Simulation summary

formula; case; method; remark; result
bare Al(111); ordered monolayer of the phosphonic acid C12H27O3P (R-PO(OH)2 → RPO3H* + ½ H2, R = dodecyl), 4.15 molecules per nm², 2 per cell; rev-vdW-DF2; "not checked against measurements; a thicker slab binds a little more weakly"; "SAM formation energy per molecule vs the unfunctionalized surface and gas-phase precursor (negative if exothermic) -3.40 eV; area-normalized reaction energy with respect to the uncoated substrate and the vapor (negative values favorable) -14.1 eV/nm²"
adsorbate-free Ni(111) surface; ordered monolayer of the amine C4H11N (R-NH2 → RNH2*, R = butyl), Γ = 5.5 molecules nm⁻², 2/cell; r²SCAN+rVV10 on rev-vdW-DF2 geometries; not checked against measurements; "SAM formation energy per molecule vs the unfunctionalized surface and gas-phase precursor (negative if exothermic) -1.10 eV; WF of the uncoated surface 5.02 eV"
adsorbate-free Ir(111) surface; ordered monolayer of the carboxylic acid C7HF5O2 (R-COOH → RCOO* + ½ H2, R = pentafluorophenyl), Γ = 3.93 molecules nm⁻², 2/cell; rev-vdW-DF2; "not checked against measurements; a thicker slab probably binds a little more strongly"; "SAM formation energy per molecule vs the unfunctionalized surface and gas-phase precursor (negative if exothermic) -1.30 eV; area-normalized reaction energy with respect to the uncoated substrate and the vapor (negative values favorable) -5.1 eV/nm²"
adsorbate-free Cu(110) surface; ordered monolayer of the thiol C18H38S (R-SH → RS* + ½ H2, R = octadecyl), Γ = 5.58 molecules nm⁻², 1/cell; optB88-vdW on rev-vdW-DF2 geometries; "not checked against measurements; without the metal adatoms that real thiolates bind; a thicker slab binds a little more weakly"; SAM formation energy per molecule vs the unfunctionalized surface and gas-phase precursor (negative if exothermic) -3.46 eV
bare anatase TiO2(101); ordered monolayer of the alcohol C10H5F17O (R-OH → RO* + H*, R = 1H,1H,2H,2H-perfluorodecyl, H* on a surface anion), 3.45 molecules per nm², 2 per cell; rev-vdW-DF2; "not checked against measurements; protons moved, so the layer isn't quite the equation's product"; "SAM formation energy per molecule vs the unfunctionalized surface and gas-phase precursor (negative if exothermic) -1.61 eV; area-normalized reaction energy with respect to the uncoated substrate and the vapor (negative values favorable) -5.6 eV/nm²"
bare rutile SnO2(110); ordered monolayer of the carboxylic acid C12H25NO2 (R-COOH → RCOO* + H*, R = 11-aminoundecyl, H* on a surface anion), 2.33 molecules per nm², 1 per cell; rev-vdW-DF2; "not checked against measurements; sensitive to the slab's thickness"; "SAM formation energy per molecule vs the unfunctionalized surface and gas-phase precursor (negative if exothermic) -3.39 eV; area-normalized reaction energy with respect to the uncoated substrate and the vapor (negative values favorable) -7.9 eV/nm²"
bare α-Al2O3(1-102); ordered monolayer of the amine C10H6F17N (R-NH2 → RNH2*, R = 1H,1H,2H,2H-perfluorodecyl), 2.05 molecules per nm², 1 per cell; BEEF-vdW on rev-vdW-DF2 geometries; not checked against measurements; SAM formation energy per molecule vs the unfunctionalized surface and gas-phase precursor (negative if exothermic) -2.25 eV
pristine GaN(10-10); ordered monolayer of the phosphonic acid C11H26NO3P (R-PO(OH)2 → RPO3H* + H*, R = 11-aminoundecyl, H* on a surface anion), Γ = 4.06 molecules nm⁻², 2/cell; rev-vdW-DF2; "not checked against measurements; protons moved, so the layer isn't quite the equation's product"; "SAM formation energy per molecule vs the unfunctionalized surface and gas-phase precursor (negative if exothermic) -5.22 eV; area-normalized reaction energy with respect to the uncoated substrate and the vapor (negative values favorable) -21.2 eV/nm²"
diamond(111) surface whose top C atoms each carry one H; ordered monolayer of the alkene C14H28 (C-H* + R-CH=CH2 → C-CH2CH2R*, R = dodecyl), Γ = 4.56 molecules nm⁻², 1/cell; r²SCAN+rVV10 on rev-vdW-DF2 geometries; not checked against measurements; SAM formation energy per molecule vs the unfunctionalized surface and gas-phase precursor (negative if exothermic) -1.41 eV
bare m-ZrO2(-111) surface; ordered monolayer of the alcohol C10H5F17O (R-OH → RO* + H*, R = 1H,1H,2H,2H-perfluorodecyl, H* on a surface anion), Γ = 2.25 molecules nm⁻², 1/cell; optB88-vdW on rev-vdW-DF2 geometries; not checked against measurements; SAM formation energy per molecule vs the unfunctionalized surface and gas-phase precursor (negative if exothermic) -2.68 eV
adsorbate-free Ta(110) surface; ordered monolayer of the amine C4H11N (R-NH2 → RNH2*, R = butyl), Γ = 3.72 molecules nm⁻², 2/cell; optB88-vdW on rev-vdW-DF2 geometries; not checked against measurements; SAM formation energy per molecule vs the unfunctionalized surface and gas-phase precursor (negative if exothermic) -1.40 eV
pristine RuAl(110); ordered monolayer of the amine C10H6F17N (R-NH2 → RNH2*, R = 1H,1H,2H,2H-perfluorodecyl), Γ = 3.19 molecules nm⁻², 2/cell; r²SCAN+rVV10 on rev-vdW-DF2 geometries; "not checked against measurements; r2SCAN+rVV10's magnetism here may be an artefact"; "SAM formation energy per molecule vs the unfunctionalized surface and gas-phase precursor (negative if exothermic) -2.07 eV; WF of the uncoated surface 4.82 eV"
bare RuO2(110); ordered monolayer of the alcohol C12H26O (R-OH → RO* + H*, R = dodecyl, H* on a surface anion), 2.55 molecules per nm², 1 per cell; r²SCAN+rVV10 on rev-vdW-DF2 geometries; "not checked against measurements; r2SCAN+rVV10's magnetism here may be an artefact; without spin, though the layer may be magnetic"; SAM formation energy per molecule vs the unfunctionalized surface and gas-phase precursor (negative if exothermic) -2.94 eV
bare β-Ga2O3(010); ordered monolayer of the thiol C6H6S (R-SH → RS* + H*, R = phenyl, H* on a surface anion), 4.37 molecules per nm², 3 per cell; r²SCAN+rVV10 on rev-vdW-DF2 geometries; "not checked against measurements; the uncoated surface has a lower, rebuilt form"; SAM formation energy per molecule vs the unfunctionalized surface and gas-phase precursor (negative if exothermic) -2.40 eV
adsorbate-free Rh(111) surface; ordered monolayer of the alkyne C20H38 (R-C≡CH → RCC* + ½ H2, R = octadecyl), Γ = 5.36 molecules nm⁻², 1/cell; r²SCAN+rVV10 on rev-vdW-DF2 geometries; not checked against measurements; "SAM formation energy per molecule vs the unfunctionalized surface and gas-phase precursor (negative if exothermic) -3.57 eV; WF of the uncoated surface 5.25 eV"
adsorbate-free W(110) surface; ordered monolayer of the carboxylic acid C13H23F3O2 (R-COOH → RCOO* + ½ H2, R = 12,12,12-trifluorododecyl), Γ = 3.54 molecules nm⁻², 1/cell; rev-vdW-DF2; "not checked against measurements; a carboxylate has bent over, and binds through its carbon too"; "SAM formation energy per molecule vs the unfunctionalized surface and gas-phase precursor (negative if exothermic) -3.29 eV; area-normalized reaction energy with respect to the uncoated substrate and the vapor (negative values favorable) -11.6 eV/nm²"
pristine AlN(10-10); ordered monolayer of the phosphonic acid C12H11O3P (R-PO(OH)2 → RPO3H* + H*, R = biphenyl-4-yl, H* on a surface anion), Γ = 2.59 molecules nm⁻², 2/cell; rev-vdW-DF2; "not checked against measurements; protons moved, so the layer isn't quite the equation's product"; "SAM formation energy per molecule vs the unfunctionalized surface and gas-phase precursor (negative if exothermic) -6.92 eV; area-normalized reaction energy with respect to the uncoated substrate and the vapor (negative values favorable) -17.9 eV/nm²"
adsorbate-free Pt(111) surface; ordered monolayer of the phosphonic acid C18H39O3P (R-PO(OH)2 → RPO3* + H2, R = octadecyl), Γ = 3.75 molecules nm⁻², 1/cell; optB88-vdW on rev-vdW-DF2 geometries; not checked against measurements; SAM formation energy per molecule vs the unfunctionalized surface and gas-phase precursor (negative if exothermic) -1.92 eV
adsorbate-free Au(111) surface; ordered monolayer of the carboxylic acid C12H24O2 (R-COOH → RCOO* + ½ H2, R = undecyl), Γ = 4.58 molecules nm⁻², 1/cell; BEEF-vdW on rev-vdW-DF2 geometries; "not checked against measurements; without the herringbone reconstruction"; "SAM formation energy per molecule vs the unfunctionalized surface and gas-phase precursor (negative if exothermic) -0.19 eV; WF of the uncoated surface 5.34 eV"
pristine NiAl(110); ordered monolayer of the phosphonic acid C6H7O3P (R-PO(OH)2 → RPO3H* + ½ H2, R = phenyl), Γ = 3.46 molecules nm⁻², 2/cell; BEEF-vdW on rev-vdW-DF2 geometries; not checked against measurements; "SAM formation energy per molecule vs the unfunctionalized surface and gas-phase precursor (negative if exothermic) -2.26 eV; WF of the uncoated surface 4.91 eV"
bare TiN(100); ordered monolayer of the phosphonic acid C7H9O3P (R-PO(OH)2 → RPO3H* + ½ H2, R = benzyl), 3.74 molecules per nm², 1 per cell; BEEF-vdW on rev-vdW-DF2 geometries; not checked against measurements; "SAM formation energy per molecule vs the unfunctionalized surface and gas-phase precursor (negative if exothermic) -2.93 eV; WF of the uncoated surface 3.15 eV"
(0001) face of α-quartz (SiO2) carrying 9.7 geminal silanol groups per square nanometre; ordered monolayer of the aminosilane C10H12F5NSi (O-H* + R-SiMe2(NMe2) → O-SiMe2R* + HNMe2, R = pentafluorophenyl), Γ = 3.25 molecules nm⁻², 2/cell; rev-vdW-DF2; "not checked against measurements; includes a rearrangement of the surface"; "SAM formation energy per molecule vs the unfunctionalized surface and gas-phase precursor (negative if exothermic) -0.15 eV; area-normalized reaction energy with respect to the uncoated substrate and the vapor (negative values favorable) -0.5 eV/nm²"
bare rutile GeO2(110); ordered monolayer of the alcohol C4H10O (R-OH → RO* + H*, R = butyl, H* on a surface anion), 3.74 molecules per nm², 2 per cell; r²SCAN+rVV10 on rev-vdW-DF2 geometries; "not checked against measurements; sensitive to the slab's thickness; protons moved, so the layer isn't quite the equation's product"; SAM formation energy per molecule vs the unfunctionalized surface and gas-phase precursor (negative if exothermic) -1.93 eV
adsorbate-free Ag(111) surface; ordered monolayer of the alkyne C8H6 (R-C≡CH → RCC* + ½ H2, R = phenyl), Γ = 3.97 molecules nm⁻², 2/cell; BEEF-vdW on rev-vdW-DF2 geometries; not checked against measurements; "SAM formation energy per molecule vs the unfunctionalized surface and gas-phase precursor (negative if exothermic) 0.02 eV; WF of the uncoated surface 4.67 eV"